DFT results

* TiSi2O6 [C222]: DFT-HSE06 calculated band gap 5.8 eV
* ordered Ge0.5Si0.5O2 (010) surface [No. 7], 21.2 Å film: HSE06@PBE calculated band gap 4.9 eV
* Cd2 Mg1 O6 Zn3 (10-10) surface [No. 157], 10.2 Å film: r2SCAN+D4 calculated band gap 1.5 eV
* Ag1 Co1 Cu1 [No. 156]: DFT-PBEsol (remark: not the ground state) calculated band gap 0.0 eV
* ordered Ge1.5Sn1.5P4 [No. 174]: DFT-PBE calculated band gap 0.0 eV
* Cd3SSe2 [I-4m2], (100) surface, 6.5 Å film: DFT-r2SCAN calculated band gap 1.9 eV
* NbPS [C2/m]: DFT-PBEsol calculated band gap 0.0 eV [expt.: NbPS (Immm): band gap 0 eV (a metal, no gap)]
* Ge5Sn [P3m1]: DFT-PBEsol calculated band gap 0.0 eV
* GaAl2P2As [Imm2]: GW (G₀W₀@PBE) calculated band gap 2.0 eV
* HgZnSeS [R3m]: PBEsol+D3(BJ) calculated band gap 0.0 eV
* zinc-blende InP [F-43m], (110) surface, 16.6 Å film: DFT-PBE calculated band gap 1.0 eV [expt.: bulk InP (F-43m): band gap 1.35 eV (300 K)]
* NaSbSeTe [R3m]: PBE+D3(BJ) calculated band gap 0.8 eV
* rutile TiO2 (001) surface [No. 136], 7.4 Å film: DFT-HSE06 calculated band gap 3.1 eV [expt.: bulk TiO2 (rutile, P42/mnm): band gap 3.0 eV (bulk)]
* cinnabar CdTe (10-10) surface, 9.1 Å film: HSE06@PBE calculated band gap 1.3 eV [expt.: bulk CdTe (F-43m): band gap 1.44 eV (298 K)]
* ordered W0.5Mo0.5O3 [No. 6]: HSE06@PBE calculated band gap 3.0 eV
* KYF4 [R-3m], (11-20) surface, 8.1 Å film: DFT-PBEsol calculated band gap 6.5 eV